compound & symmetry & case & method & strain normal to the (11-20) plane [%] \\
\hline
trigonal ordered Cd$_{0.625}$Hg$_{0.375}$S & P3m1, #156 & -1.6% biaxial strain in the (11-20) plane & r2SCAN & 1.926 \\
wurtzite GaAs & - & -3% biaxial strain in the (11-20) plane & HSE06 & 1.958 \\
87R-SiC & R3m, #160 & +1.2% biaxial strain in the (11-20) plane & HSE06 & -0.367 \\
trigonal BeCd$_{5}$Te$_{6}$ & P3m1, #156 & -2.4% biaxial strain in the (11-20) plane & r2SCAN & 2.810 \\